DFT results

Compound & System & Method & Remark & Result \\
\hline
transition state of the gas-phase reaction Ru(dmpd)2 + Si(OH)4 → Ru(OSi(OH)3)(dmpd) + Hdmpd & singlet path; second reactant: a molecular model of a silanol, in a model with no Si-H; surface modeled: silica; Hdmpd: 2,4-dimethyl-1,3-pentadiene, dmpd: 2,4-dimethylpentadienyl & ωB97X-D3(BJ) & - & absolute value of the imaginary frequency 1366 cm-1; sum of Hirshfeld charges on the atoms of the first reactant 0.16 e \\
the transition state of the gas-phase abstraction VOCl3 + H → VOCl2 + HCl & doublet path & ωB97X-D3(BJ) & - & absolute value of the imaginary frequency 1202 cm-1; sum of Hirshfeld charges on the atoms of the first reactant -0.03 e; excess of spin-up over spin-down electrons on the first reactant's atoms 0.29 \\
the transition state of the gas-phase silylation Ti(N(CH3)2)4 + SiH4 → Ti(N(CH3)2)3(SiH3) + HN(CH3)2 & singlet path & ωB97X-D3(BJ) & - & absolute value of the imaginary frequency 76 cm-1; sum of Hirshfeld charges on the atoms of the first reactant 0.47 e \\
transition state of the gas-phase reaction HfCp2Cl2 + HOSiH2OSiH2OH → Hf(OSiH2OSiH2OH)CpCl2 + CpH & singlet path, step 2 of 2; path: direct proton transfer from the second OH; second reactant: a molecular model of a pair of neighbouring silanols; surface modeled: silica & ωB97X-D3(BJ) & - & absolute value of the imaginary frequency 1021 cm-1; additional inter-reactant Hf–O bond distance 2.19 Å; Hf–O Mayer BO (additional inter-reactant bond) 0.52; sum of Hirshfeld charges on the atoms of the first reactant 0.17 e \\
gas-phase insertion TS for PtCl2(CO)2 + SiF2 → Pt(SiClF2)Cl(CO)2 & singlet PES & ωB97X-D3(BJ) & - & absolute value of the imaginary frequency 182 cm-1; sum of Hirshfeld charges on the atoms of the first reactant 0.11 e \\
the transition state of the gas-phase protolysis ZrCl4 + CH3OH → Zr(CH3O)Cl3 + HCl & singlet path & ωB97X-D3(BJ) & - & absolute value of the imaginary frequency 448 cm-1; sum of Hirshfeld charges on the atoms of the first reactant -0.04 e \\
transition state of the gas-phase ligand exchange Ir(acac)(CO)2 + SiH3N(CH3)2 → Ir(N(CH3)2)(CO)2 + SiH3OC(CH3)(CHC(CH3)(O)) & singlet path, step 2 of 2; acac: acetylacetonate & ωB97X-D3(BJ) & - & absolute value of the imaginary frequency 56 cm-1; sum of Hirshfeld charges on the atoms of the first reactant 0.11 e \\
the transition state of the gas-phase protolysis Co(tmeda)Cl2 + HI → Co(tmeda)ClI + HCl & quartet path; tmeda: tetramethylethylenediamine & ωB97X-D3(BJ) & - & absolute value of the imaginary frequency 324 cm-1; sum of Hirshfeld charges on the atoms of the first reactant 0.08 e; excess of spin-up over spin-down electrons on the first reactant's atoms 2.94 \\
transition state of the gas-phase oxidative addition Ru(chd)(CO)2 + NH3 → RuH(NH2)(chd)(CO)2 & singlet path; chd: 1,3-cyclohexadiene & ωB97X-D3(BJ) & - & absolute value of the imaginary frequency 958 cm-1; sum of Hirshfeld charges on the atoms of the first reactant 0.18 e \\
transition state of the gas-phase abstraction Co(tmeda)Cl2 + CH3 → Co(CH3N(CH3)CH2CHN(CH3)CH3)Cl2 + CH4 & triplet path; tmeda: tetramethylethylenediamine & ωB97X-D3(BJ) & spin-contaminated & absolute value of the imaginary frequency 1757 cm-1; sum of Hirshfeld charges on the atoms of the first reactant 0.01 e; excess of spin-up over spin-down electrons on the first reactant's atoms 2.52 \\
transition state (MoCl5 + SiH3NHSiH3 → Mo(N(SiH3)2)Cl4 + HCl, gas phase) & doublet path; second reactant: a molecular model of an imide bridge; surface modeled: silicon nitride & ωB97X-V & - & absolute value of the imaginary frequency 887 cm-1; sum of Hirshfeld charges on the atoms of the first reactant 0.03 e; excess of spin-up over spin-down electrons on the first reactant's atoms 1.00 \\
transition state of the gas-phase abstraction CuI + H → Cu + HI & on the S = 1/2 spin surface & ωB97X-D3(BJ) & - & absolute value of the imaginary frequency 52 cm-1; additional inter-reactant Cu–H bond distance 1.76 Å; Cu–H Mayer BO (additional inter-reactant bond) 0.27; sum of Hirshfeld charges on the atoms of the first reactant 0.02 e; excess of spin-up over spin-down electrons on the first reactant's atoms 0.96 \\
activated complex in the gas-phase protolytic reaction IrF6 + (CH3)3CNH2 → Ir((CH3)3CNH)F5 + HF & quartet path & ωB97X-D3(BJ) & - & absolute value of the imaginary frequency 210 cm-1; sum of Hirshfeld charges on the atoms of the first reactant -0.40 e; excess of spin-up over spin-down electrons on the first reactant's atoms 2.04 \\
the transition state of the gas-phase abstraction MoH2Cp2 + O → MoHCp2 + OH & triplet path & ωB97X-D3(BJ) & - & absolute value of the imaginary frequency 923 cm-1; additional inter-reactant Mo–O bond distance 1.92 Å; Mo–O Mayer BO (additional inter-reactant bond) 1.14; sum of Hirshfeld charges on the atoms of the first reactant 0.35 e; excess of spin-up over spin-down electrons on the first reactant's atoms 1.18 \\
transition state of the gas-phase abstraction Ni(dmap)2 + H → Ni(CH3N(CH3)CHCH(CH3)O)(dmap) + H2 & doublet path; dmap: 1-dimethylamino-2-propoxide & ωB97X-D3(BJ) & spin-contaminated & absolute value of the imaginary frequency 1306 cm-1; sum of Hirshfeld charges on the atoms of the first reactant 0.05 e; excess of spin-up over spin-down electrons on the first reactant's atoms 0.59 \\
the transition state of the gas-phase abstraction Si(CH3)3(N(CH3)2) + CH3 → Si(CH3)3(N(CH2)(CH3)) + CH4 & doublet path & ωB97X-D3(BJ) & - & absolute value of the imaginary frequency 1466 cm-1; sum of Hirshfeld charges on the atoms of the first reactant 0.06 e; excess of spin-up over spin-down electrons on the first reactant's atoms 0.45 \\
transition state for the gas-phase abstraction reaction ZnCl2 + CH3 → ZnCl + CH3Cl & on the S = 1/2 spin surface & ωB97X-D3(BJ) & - & absolute value of the imaginary frequency 478 cm-1; additional inter-reactant Zn–C bond distance 4.37 Å; Zn–C Mayer BO (additional inter-reactant bond) 0.15; sum of Hirshfeld charges on the atoms of the first reactant -0.08 e; excess of spin-up over spin-down electrons on the first reactant's atoms 0.61 \\
transition state for the gas-phase ligand-exchange reaction TiBr4 + SiH2I2 → TiBr3I + SiH2BrI & singlet PES & ωB97X-D3(BJ) & - & absolute value of the imaginary frequency 93 cm-1; sum of Hirshfeld charges on the atoms of the first reactant -0.04 e \\
the transition state of the gas-phase ligand exchange HfI4 + SiH3N(CH3)2 → Hf(N(CH3)2)I3 + SiH3I & singlet path & ωB97X-D3(BJ) & - & absolute value of the imaginary frequency 106 cm-1; sum of Hirshfeld charges on the atoms of the first reactant 0.03 e \\
gas-phase silylation TS for AlH(CH3)2 + SiHCl3 → Al(SiCl3)(CH3)2 + H2 & singlet PES & ωB97X-D3(BJ) & - & absolute value of the imaginary frequency 1157 cm-1; additional inter-reactant Al–H bond distance 1.70 Å; Al–H Mayer BO (additional inter-reactant bond) 0.29; sum of Hirshfeld charges on the atoms of the first reactant 0.06 e \\
transition state for the gas-phase ligand-exchange reaction NbBr5 + Al(C2H5)3 → Nb(C2H5)Br4 + Al(C2H5)2Br & step 2 of the 2-step singlet mechanism & ωB97X-D3(BJ) & - & absolute value of the imaginary frequency 55 cm-1; sum of Hirshfeld charges on the atoms of the first reactant -0.04 e \\
the transition state of the gas-phase reaction Si(CH3)3(OCH3) + cyclo[OSiH2OSiH2OSiH2] → Si(CH3)3(OSiH2OSiH2OSiH2OCH3) & singlet path; second reactant: a molecular model of a siloxane ring of three Si; surface modeled: silica & ωB97X-D3(BJ) & - & absolute value of the imaginary frequency 120 cm-1; sum of Hirshfeld charges on the atoms of the first reactant 0.13 e \\
the transition state of the gas-phase reaction Hf(MeCp)2(CH3)2 + SiH3NHSiH3 → Hf(N(SiH3)2)(MeCp)2(CH3) + CH4 & singlet path; second reactant: a molecular model of an imide bridge; surface modeled: silicon nitride & ωB97X-D3(BJ) & - & absolute value of the imaginary frequency 1096 cm-1; additional inter-reactant Hf–H bond distance 2.15 Å; Hf–H Mayer BO (additional inter-reactant bond) 0.19; sum of Hirshfeld charges on the atoms of the first reactant 0.13 e \\
gas-phase RhH(CO)3 + HI → RhH2I(CO)3 oxidative addition transition state & singlet PES & ωB97X-D3(BJ) & - & absolute value of the imaginary frequency 138 cm-1; sum of Hirshfeld charges on the atoms of the first reactant 0.02 e \\
the transition state of the gas-phase reaction HfCp2Cl2 + cyclo[NHSiH2NHSiH2] → Hf(NHSiH2NHSiH2Cl)Cp2Cl & singlet path; second reactant: a molecular model of a silazane ring of two Si; surface modeled: silicon nitride & ωB97X-D3(BJ) & - & absolute value of the imaginary frequency 63 cm-1; sum of Hirshfeld charges on the atoms of the first reactant 0.13 e \\
transition state of the gas-phase reaction Hf(N(CH3)2)3Cp + Si(NH2)4 → Hf(NHSi(NH2)3)(N(CH3)2)3 + CpH & singlet path; second reactant: a molecular model of an amino group; surface modeled: silicon nitride & ωB97X-D3(BJ) & another of the model's groups binds in the highest saddle, which may lie too low & absolute value of the imaginary frequency 1372 cm-1; additional inter-reactant Hf–N bond distance 2.41 Å; Hf–N Mayer BO (additional inter-reactant bond) 0.42; sum of Hirshfeld charges on the atoms of the first reactant -0.11 e \\
transition state of the gas-phase silylation RhCp(CO)2 + SiH4 → Rh(SiH3)(CO)2 + CpH & step 2 of the 2-step singlet mechanism & ωB97X-D3(BJ) & - & absolute value of the imaginary frequency 792 cm-1; additional inter-reactant Rh–H bond distance 1.55 Å; Rh–H Mayer BO (additional inter-reactant bond) 0.71; additional inter-reactant C–Si bond distance 2.83 Å; C–Si Mayer BO (additional inter-reactant bond) 0.13; sum of Hirshfeld charges on the atoms of the first reactant 0.13 e \\
the transition state of the gas-phase ligand exchange Ru(Me-amd)2(CO)2 + Si2H6 → RuH(Me-amd)(CO)2 + CH3NC(CH3)N(CH3)SiH2SiH3 & singlet path, step 1 of 2; Me-amd: N,N'-dimethylacetamidinate & ωB97X-D3(BJ) & - & absolute value of the imaginary frequency 128 cm-1; sum of Hirshfeld charges on the atoms of the first reactant 0.12 e \\
transition state for H2O + Si(NH2)(OSiH3)3 → NH3 + Si(OH)(OSiH3)3 in the gas phase & singlet path; second reactant: a molecular model of an amino group on oxide; surface modeled: silicon oxynitride & ωB97X-D3(BJ) & - & absolute value of the imaginary frequency 202 cm-1; additional inter-reactant O–Si bond distance 2.03 Å; O–Si Mayer BO (additional inter-reactant bond) 0.48; sum of Hirshfeld charges on the atoms of the first reactant -0.02 e \\
transition state for the gas-phase abstraction reaction BCl3 + CH3 → BCl2 + CH3Cl & on the S = 1/2 spin surface & ωB97X-D3(BJ) & - & absolute value of the imaginary frequency 234 cm-1; sum of Hirshfeld charges on the atoms of the first reactant -0.15 e; excess of spin-up over spin-down electrons on the first reactant's atoms 0.81 \\
transition state of the gas-phase reaction CoCp(CO) + SiH3OH → CoH(OSiH3)Cp(CO) & singlet path; second reactant: a molecular model of a lone silanol, in its smallest model; surface modeled: silica & ωB97X-D3(BJ) & - & absolute value of the imaginary frequency 1205 cm-1; sum of Hirshfeld charges on the atoms of the first reactant 0.19 e \\
the transition state of the gas-phase reaction Al(CH3CH(CH3)O)(CH3)2 + cyclo[OSiH2OSiH2OSiH2] → Al(OSiH2OSiH2OSiH2OCH(CH3)2)(CH3)2 & singlet path, step 2 of 2; second reactant: a molecular model of a siloxane ring of three Si; surface modeled: silica & ωB97X-D3(BJ) & - & absolute value of the imaginary frequency 80 cm-1; sum of Hirshfeld charges on the atoms of the first reactant 0.10 e \\